Calculated properties

1. CrB-type PrGa: r²SCAN (remark: 4f moments left out) slope of ln(magnetic moment) vs. ln(volume) 1.88, bulk modulus B 56.3 GPa
2. tetragonal Rb$_{2}$AgLuF$_{6}$ (I4/m): HSE06 theoretical direct gap E$_{g}$^dir 5.19 eV, theoretical band gap in the presence of spin-orbit coupling 4.86 eV
3. triclinic C$_{20}$H$_{22}$N$_{8}$Pd (P$\bar{1}$): r2SCAN+rVV10 V/N 9.0 A^3/atom
4. RbCoAsCl6 (C2): r2SCAN+U+rVV10 effective density of states for holes at T = 300 K 2.4e+20 cm⁻³, valence-band separation E$_{v1}$ − E$_{v2}$ within the VBM spin channel 0.56 eV, absolute energy difference between the majority- and minority-spin VBMs 0.16 eV
5. TlIn2Br2Cl (I4/mmm): r2SCAN+rVV10 EFG V$_{zz}$ (Br) -0.24 ×10²¹ V/m², EFG asymmetry (Br) 0.00, magnitude of the Br quadrupole coupling constant 1.82 MHz, highest nuclear quadrupole resonance frequency of bromine 0.910 MHz, EFG V$_{zz}$ (Cl) 0.072 ×10²¹ V/m², EFG asymmetry (Cl) 0.00
6. monoclinic Rb$_{3}$Ac$_{2}$BiSe$_{6}$ (C2/m): r2SCAN+rVV10 shifted to the HSE06 gap refractive index extrapolated to infinite wavelength 2.38, ε$_{inf}$ 5.64, index of refraction at 589 nm 2.56, birefringence in the long-wavelength limit 0.134, birefringence value (Δn) at λ = 589 nm 0.185, reciprocal dispersive power 9.4
7. cubic TaTc (Pm$\bar{3}$m): r²SCAN R(450 nm) 57 %, R(550 nm) 64 %, R(633 nm) 59 %, R(650 nm) 59 %
8. Mn5Fe2 (C2/c): r²SCAN shear modulus 40.4 GPa, E 106 GPa, Poisson's ratio (μ) 0.31, crystallographic density D$_{x}$ 6.88 g cm⁻³, bulk modulus B 91.5 GPa, universal anisotropy index A^U 6.5